First-principles data

r2SCAN predicts that Fe_Si⁰ (9-fold site) in Zr₂FeSi₂ [C2/m, monoclinic] (30-site supercell) has a mean radial displacement of the defect's first coordination shell (positive outward) of -0.029 Å and a maximum host-atom displacement Δr_max of 0.091 Å.